Computed values

We ran LAK on r2SCAN geometries on an O atom (bonded to 2 Ga and 1 Zn; 3.04 Å from the defect) at an O vacancy holding one H (charge +1; as H on metal; the missing O was bonded to 1 Ga and 3 Zn; nearest metals Ga at 1.8 Å, Zn at 1.9 Å, Zn at 2.9 Å, Zn at 3.1 Å and Ga at 3.3 Å) in amorphous InGaZnO4 cooled from the melt at 3 K/ps (remark: such values missed their lab check; a learned potential made the glass; includes a lasting rearrangement of the glass) and found that its C_Q (e²qQ/h) of ¹⁷O is 4.71 MHz.